Simulation summary

Q: What does r2SCAN give for IrCuSi2 [P-3m1]?
A: The total magnetic moment per atom is 0.00 Bohr magnetons per atom.

Q: What does r2SCAN+rVV10 give for RbKAuBi [Pnma]?
A: The total magnetic moment per atom is 0.00 Bohr magnetons per atom.

Q: What does HSE06 give for spinel BeN4P2?
A: The total magnetic moment per atom is 0.00 Bohr magnetons per atom.

Q: What does r2SCAN+U+rVV10 give for CrF8Ti [Cmm2, No. 35] (remark: the magnetic order is undecided)?
A: The total magnetic moment per atom is 0.20 Bohr magnetons per atom.

Q: What does r2SCAN+rVV10 give for Mo2S5 [C2, No. 5]?
A: The total magnetic moment per atom is 0.00 Bohr magnetons per atom.

Q: What does PBEsol give for TaW2Mn4B4 [I4/mmm] (remark: the magnetic order is undecided)?
A: The total magnetic moment per atom is 0.00 Bohr magnetons per atom.

Task: estimate the r2SCAN+U result for beta-As2Co2O7.
Answer: total magnetic moment per atom 0.00 Bohr magnetons per atom

Q: What does r2SCAN+rVV10 give for In2Sb4SnZn [P-42_1m, No. 113]?
A: The total magnetic moment per atom is 0.00 Bohr magnetons per atom.